Computed values

[DFT (r2SCAN)] V_O + 2 F near the a-HfO₂/a-SiO₂ interface, 5.5 Å into the a-SiO₂ from interface 1 (remark: one site in one model; not checked against measurements): EB (bound if positive) relative to 2 separate interstitial F atoms at 4.8 Å in a-SiO₂, for EF = E_VBM(a-HfO₂) = 7.57 eV, binding energy of 2 F atoms relative to separate interstitials 4.8 Å into amorphous SiO₂ (positive if bound), Fermi level in the middle of the amorphous HfO₂ band gap = 4.37 eV, binding energy (positive if bound) relative to 2 separate atoms of interstitial F 4.8 Å into the amorphous SiO₂, Fermi level at the CBM of amorphous HfO₂ = -0.07 eV